First-principles data

Crystal  Space group  Case  Functional  Remark  Result
wurtzite ZnO  -  nearest-neighbor V_Zn–Li_Zn pair, at the global minimum of its migration energy profile  PBEsol  the pair may not be bound; a rival form or path lies close; not checked against measurements  relaxation volume (charge -3, Fermi level at the valence band top) -1.8 Å³; relaxation volume (charge -3, Fermi level at the conduction band bottom) -6.6 Å³
ZnGaInO4  P2/m  Ga_i defect, cation-ordered structure, lowest-energy configuration for each charge state  r2SCAN  the same atoms are lower as another defect; not checked against measurements  relaxation volume (charge +3, Fermi level at the valence band top) 23.8 Å³; relaxation volume (charge +3, Fermi level at the conduction band bottom) 33.3 Å³; slope of the formation energy with tensile biaxial strain in the (001) plane (charge +3, Fermi level at the valence band top) 244 meV/%; slope of the formation energy with tensile strain under uniaxial stress along [100] (charge +3, Fermi level at the valence band top) 34 meV/%
4H-SiC  P6_3mc  Pt_i defect, ground-state structure at each charge state q  HSE06  not checked against measurements  relaxation volume (charge 0) 21.6 Å³; slope of the formation energy with tensile biaxial strain in the (001) plane (charge 0) -693 meV/%; slope of the formation energy with tensile strain under uniaxial stress along [100] (charge 0, minimum over orientations) -350 meV/%; slope of the formation energy with tensile strain under uniaxial stress along [100] (charge 0, maximum over orientations) -196 meV/%
TiSi2  Fddd  B_i defect, B at its preferred site, with 4 Si and 2 Ti in its coordination shell  r2SCAN  rough, from a coarse k-mesh  relaxation volume 4.4 Å³
Ag  Fm-3m  F on Ag's site  r2SCAN  -  relaxation volume (216-site supercell) -3.3 Å³; distance from the defect atom to the nearest Ag atom 2.61 Å; displacement of the F defect atom from the center of its site 0.45 Å; Bader charge of the F defect atom -0.76 e
B2 AlRu  -  Cu_Ru defect  r2SCAN  not checked against measurements  relaxation volume -0.7 Å³; slope of the formation energy with tensile biaxial strain in the (001) plane 11 meV/%; slope of the formation energy with tensile strain under uniaxial stress along [100] 4 meV/%
diamond cubic Si  -  nearest-neighbor Li_i–B_Si pair, ground-state structure at each charge state q  DD-r2SCAN  -  relaxation volume (charge 0) -11.3 Å³; slope of the formation energy with tensile biaxial strain in the (001) plane (charge 0) 88 meV/%; slope of the formation energy with tensile strain under uniaxial stress along [110] (charge 0, minimum over orientations) 34 meV/%; slope of the formation energy with tensile strain under uniaxial stress along [110] (charge 0, maximum over orientations) 49 meV/%
polar orthorhombic HfO2  Pca2_1  Sr_Hf defect, ground-state structure at each charge state q  DD-r2SCAN  not checked against measurements  relaxation volume (charge -2, Fermi level at the valence band top) 14.8 Å³; relaxation volume (charge -2, Fermi level at the conduction band bottom) 11.2 Å³; slope of the formation energy with tensile biaxial strain in the (001) plane (charge -2, Fermi level at the valence band top) -285 meV/%; slope of the formation energy with tensile strain under uniaxial stress along [100] (charge -2, Fermi level at the valence band top) -40 meV/%